formula	symmetry	case	method	electron effective mass [electron masses]
ordered HfSn₀.₅Si₀.₂₅Ge₀.₂₅O₄	Pmmm	under uniaxial strain of -0.5% in the [010] direction	PBE	0.35
Cs2PbSnBr6	Fm-3m	+1.6% uniaxial strain along [001], other dimensions held	PBEsol	0.15